Simulation summary

## (100)-oriented tetragonal HfO2 surface, 10.7 Å thick
RPBE results
E_vac − E_VBM: 5.50 eV

## (11-20)-oriented trigonal CdHgS2 surface (P3m1), 8.4 Å thick
PBE+D3(BJ) results
E_vac − E_VBM: 6.02 eV

## (001)-oriented monoclinic Ge2Si3 surface (C2/m), d_slab = 5.4 Å, hydrogen termination
DFT-PBE results
E_vac − E_VBM: 5.27 eV

## monoclinic Bi4Sb2STe8 (C2/m), atomically thin sheet, 1L
r2SCAN+rVV10 results
E_vac − E_VBM: 5.35 eV

## cubic K2SiF6 (Fm-3m), (110) surface, 5.7 Å film
r2SCAN+D4 results
E_vac − E_VBM: 8.71 eV

## Cs2YAgF6 (Fm-3m), (110) surface, 10.0 Å film
DFT-PBE results
E_vac − E_VBM: 5.92 eV

## (100)-oriented rutile-type SiO2 surface, 18.9 Å thick
DFT-PBEsol results
E_vac − E_VBM: 8.51 eV
experiment: SiO2 (amorphous): ionisation energy 9.4 eV

## MgZnO2 (P3m1), (11-20) surface, 8.2 Å film
optB86b-vdW results
E_vac − E_VBM: 5.89 eV